Computed values

1. monoclinic HfO2 [P21/c], Li on Hf's site, net spin 1 μB at charge 0 and 0 μB at charge -1: DFT-HSE06 (remark: from an extrapolated curve; such values missed their lab check) relaxation energy in charge state 0, from the equilibrium geometry of charge state -1 1.45 eV, Huang–Rhys factor S for relaxation in charge state 0 from the geometry of charge state -1 43